Computed values

According to PBEsol+D3(BJ), GaAl2Sb2As (P3m1) (remark: doubtful: it includes the strain energy of another functional's geometry) has a formation energy from the elements of -0.09 eV per atom.